r²SCAN ΔSCF gives an In atom (with a share of the trapped electrons; neighbours O at 2.12 and 2.19 Å; nearest metal In at 3.39 Å; 3.6 Å from the defect) at interstitial H (charge -1; as a hydroxyl; nearest metals Zn at 2.5 Å, In at 2.7 Å, In at 2.7 Å, Ga at 2.9 Å and Ga at 3.6 Å) in low-density non-crystalline InGaZnO4 (mass density 4.75 g/cm³) (remark: not checked against measurements; a learned potential made the glass; it may ionize in a larger cell; metals trap two of the electrons, and in HSE06 such forms are almost never as stable as charge +1; without the cell's charged background, about 0.2 eV higher per unit of positive charge) a ΔEB(In 3d) with respect to the pristine-film In average of -0.84 eV.